DFT results

Task: estimate the revM06 result for monoclinic Y$_{2}$SnTe$_{4}$ in No. 8 (under 2 GPa pressure).
Answer: calculated VBM–CBM gap 2.21 eV

Q: What does r²SCAN give for Nb5Te4 in I4/m (-1% biaxial strain in the (001) plane)?
A: The unit-cell edge length a is 10.27 Å, the lattice parameter c is 3.752 Å, the calculated density is 8.184 g/cm³, the mean nearest-neighbor separation is 2.801 Å, the minimum distance from Nb to its nearest neighbors is 2.785 Å and the largest Nb–ligand distance in the first coordination shell is 2.997 Å.
In experiments on unstrained Nb5Te4 (Ti5Te4 type, I4/m), a = 10.231, c = 3.719 Å.

Task: estimate the PET-OMat-S (machine-learned potential) result for V4CdO10 in Amm2 (remark: without LO-TO splitting).
Answer: maximum zone-center phonon frequency (no LO-TO splitting) 1056 cm^-1

Task: estimate the r²SCAN result for HfNiAl in P-62m (-2.4% uniaxial strain along [1-100]).
Answer: ⟨ε$_{⊥}$⟩ 1.090 %

Q: What does GGA-PBEsol give for cubic La$_{2}$AsN in No. 227?
A: The calculated VBM–CBM gap is 0.00 eV.

Task: estimate the HISS result for tetragonal IrCu in No. 141.
Answer: DOS near E$_{F}$ (about ±0.2 eV) 0.413 states/eV per atom and average Fermi velocity 4.220 10⁵ m/s

Q: What does GGA-PBEsol give for hexagonal CaPd$_{3}$Si$_{2}$ in No. 191 (remark: without LO-TO splitting)?
A: The maximum zone-center phonon frequency (no LO-TO splitting) is 368 cm^-1.

Q: What does SevenNet-0 (machine-learned potential) give for AuBiS2 in R-3m?
A: The elastic modulus C$_{11}$ is -284.7 GPa, the elastic modulus C$_{12}$ is 481.5 GPa, the elastic modulus C$_{13}$ is 69.06 GPa, the elastic modulus C$_{33}$ is 88.41 GPa and the elastic modulus C$_{44}$ is -435.7 GPa.